Computed values

## α-Al2O3(0001) hydroxylated to 15.3 bridging OH/nm², reaction O-H* + Sn(OMe)4 → O-Sn(OMe)3* + MeOH (first ligand exchange), 1.37 nm² cell
HSE06-D3(BJ)//r2SCAN+rVV10 results
remark: r2SCAN+rVV10 missed its lab check on barriers
activation energy Ea measured from the adsorbed state: 0.35 eV
relative energy of the TS (separated reactants = 0): -1.73 eV
reverse activation energy relative to the adsorbed products: 0.32 eV

## I-doped ZnTe (F-43m, 6.25% of Te sites substituted, 1.1×10²¹ cm⁻³), periodic array of neutral dopants, at the undoped r2SCAN+rVV10 lattice, no spin-orbit coupling
LAK on r2SCAN geometries results
remark: the same calculation in HSE06 missed its lab check
calculated bandgap shift of the undoped host with the same number of added electrons and a uniform compensating background: -0.010 eV